Computed values

1. dried a-SiO2 slab with a free OH coverage of 1.4 nm⁻² and strained Si exposed at the surface, surface O atom (bonded to H and Si, and to Hf of the adsorbate; 0.2 Å below the adsorbate-free surface's top heavy atom) beside intact adsorbed HfF4, coverage 0.69 per nm²: r2SCAN ΔSCF on r2SCAN+rVV10 geometries (remark: its lab check passed, but had no case like this; one small patch, and a learned potential made the glass; the surface is metastable, as it has a lower form; partly dissociated, with a bond stretched by over 18%; at best metastable, as a reacted form is lower) core-level O 1s binding energy (from the vacuum level of the adsorbate-free surface, calibrated to one measured line) 539.80 eV, core-level O 1s binding-energy shift (relative to the substrate's own line) 1.63 eV, initial-state part of the O 1s shift (relative to the substrate's own line) 1.18 eV, final-state (screening) part of the O 1s shift (relative to the substrate's own line) 0.45 eV